Calculated properties

According to PBEsol on HSE06 geometries, Mg on Ga's site next to interstitial F in wurtzite GaN [P63mc] (charge -1, spin 1/2, about Cs symmetry, nucleus: Ga with 4 N at 1.95 to 1.96 Å, 1.95 Å from the atom with the most spin, mean of 2 alike) (remark: the isotropic part lacks core polarization) has a Fermi contact term for ⁶⁹Ga of -65.8 MHz and a b(⁶⁹Ga) (axial hf term, A∥ = a + 2b) of -1.40 MHz.